rev-vdW-DF2 run on AlCl3 adsorbed on the mixed aluminum/scandium-terminated (111) face of Al3Sc already covered with 8.6 chlorine atoms per square nanometer, lateral cell area: 1.16 nm² (remark: this method missed its lab check on clean surfaces; an adsorbed state may be short-lived) finished: binding energy to the surface (negative if bound) = -0.36 eV
rev-vdW-DF2 run on Ni(iPr-amd)2 adsorbed on Al/Ni-terminated NiAl(110) precovered with 1.8 CH3CH(CH2)CH3 per nm², 1.64 nm² cell, iPr-amd: N,N'-diisopropylacetamidinate (remark: this method missed its lab check on clean surfaces) finished: binding energy to the surface (negative if bound) = -1.72 eV, ΔΔE_ads vs. clean surface (positive = weaker binding) = 0.35 eV
ωB97M-V//r2SCAN+rVV10 run on HNMe2 adsorbed on bare tetragonal SrTiO3(001), SrO-ended, molecular adsorbate, areal density 0.83 nm⁻² (remark: the real surface's reconstruction is left out) finished: ΔE_ads (negative means binding) = -0.85 eV
rev-vdW-DF2 run on I* on Co/Si-terminated CoSi(100) bearing 20.5 Co* per nm², lateral cell area: 1.17 nm² (remark: this method missed its lab check on clean surfaces) finished: binding energy to the surface (negative if bound) = -3.32 eV, ΔΔE_ads vs. clean surface (positive = weaker binding) = -0.61 eV
optB88-vdW//rev-vdW-DF2 run on N2 on CO-precovered Mo(110) (10.7 CO/nm²), lateral cell area: 1.12 nm² (remark: the same calculation in rev-vdW-DF2 missed its lab check on clean surfaces; the layer rearranges into a higher form than its reference, and a lower one may exist) finished: binding energy to the surface (negative if bound) = 0.09 eV, ΔΔE_ads vs. clean surface (positive = weaker binding) = 1.59 eV
optB88-vdW//rev-vdW-DF2 run on Si2Cl6 adsorbed on Si-terminated C54-TiSi2(111) precovered with 3.3 (Cp) per nm², lateral cell area: 1.82 nm² (remark: the same calculation in rev-vdW-DF2 missed its lab check on clean surfaces) finished: binding energy to the surface (negative if bound) = -0.81 eV
optB88-vdW//rev-vdW-DF2 run on H2O on PF3-precovered Ru(0001) (2.9 PF3/nm²), lateral cell area: 1.02 nm² (remark: the same calculation in rev-vdW-DF2 missed its lab check on clean surfaces) finished: binding energy to the surface (negative if bound) = -0.76 eV, ΔΔE_ads vs. clean surface (positive = weaker binding) = -0.15 eV
r2SCAN+rVV10 run on SiF4 adsorbed on Si(110), with one H on each top Si atom, coverage 0.80 per nm², intact (remark: not checked against measurements) finished: ΔE_ads (negative means binding) = -0.19 eV
optB88-vdW//rev-vdW-DF2 run on cyclo[C(CH3)(SiCl3)CHCHCHCH]* on Sc/Si-terminated ScSi (010) (cell axes c < a < b) (remark: the same calculation in rev-vdW-DF2 missed its lab check; some starts fell apart, so it may be short-lived) finished: binding energy to the surface (negative if bound) = -1.62 eV, formation energy relative to CH4(g), SiH4(g), HCl(g) and H2(g) = 2.28 eV
RPBE//rev-vdW-DF2 run on MoI4 adsorbate on Si-terminated Mo3Si(110) bearing 17.7 Mo atoms nm⁻², lateral cell area: 1.35 nm² (remark: the same calculation in rev-vdW-DF2 missed its lab check on clean surfaces; an adsorbed state may be short-lived; it may split as it lands) finished: binding energy to the surface (negative if bound) = -5.07 eV
HSE06-D3//r2SCAN+rVV10 run on NF3 adsorbed on Si0.5Ge0.5(100), with OH on each dimer's Si and H on its Ge, on alternate sides of the row, coverage 0.82 per nm², intact (remark: not checked against measurements; one random arrangement of the alloy; at best metastable, as a reacted form is lower in r2SCAN+rVV10) finished: ΔE_ads (negative means binding) = -0.13 eV
r2SCAN+rVV10 run on octafluorocyclobutane adsorbed on aminated monoclinic HfO2(001), with 3.8 bridging NH2 and 3.8 bridging OH per nm², molecular adsorbate, areal density 0.95 nm⁻² (remark: not checked against measurements; the surface is metastable, as it has a lower form) finished: ΔE_ads (negative means binding) = -0.50 eV